## PbTaSbO₆ (P312, No. 149)
DFT-r2SCAN results
energy of formation: -2.11 eV per atom

## MgHf₃N₄ (P6₃/mmc, No. 194)
DFT-r2SCAN results
energy of formation: -1.81 eV per atom

## palladium cobalt oxide delafossite
r²SCAN+U results
energy of formation: -1.00 eV per atom

## GaAl3O6 (Ia-3)
r²SCANh results
energy of formation: -2.98 eV per atom

## Li6W2Te3Se4 (C2)
r²SCAN+rVV10 results
energy of formation: -0.87 eV per atom

## Sr₁₆AuTi₆TaO₃₂ (P4/mmm, No. 123)
DFT-r2SCAN results
energy of formation: -3.14 eV per atom

## Zr₃In₂N₂ (R3̄m, No. 166)
DFT-r2SCAN results
energy of formation: -1.19 eV per atom

## Ba₂TaSbO₆ (R3, No. 146)
DFT-r2SCAN results
energy of formation: -2.74 eV per atom

## YBiO₄ (P42₁2, No. 90)
HSE06+D3 results
energy of formation: -2.13 eV per atom

## CsPd₉Te₄ (I4/mcm, No. 140)
DFT-r2SCAN results
energy of formation: -0.27 eV per atom

## TiVCoHg (P4/nmm, No. 129)
DFT-r2SCAN results
energy of formation: -0.11 eV per atom

## V2Sb (I4/mmm), no spin
DFT-r2SCAN results
energy of formation: -0.18 eV per atom

## NdRh₆Sb₄ (P6̄m2, No. 187)
DFT-r2SCAN results
energy of formation: -0.65 eV per atom

## ScCu₄In (F4̄3m, No. 216)
DFT (LDA) results
energy of formation: -0.31 eV per atom

## cerium monosilicide (Cmcm, No. 63)
DFT-r2SCAN results
energy of formation: -0.76 eV per atom

## Sr9Pb3Ir8O36 (R3)
DFT-r2SCAN results
energy of formation: -1.62 eV per atom